Computed values

compound, functional, remark, segregation energy referenced to the identical defect in bulk RhAl (negative values favor segregation) [eV]
migration of interstitial O along the Σ5 (310) symmetric tilt grain boundary about [001] in CsCl-structured RhAl, GGA-PBEsol, not checked against measurements, -2.74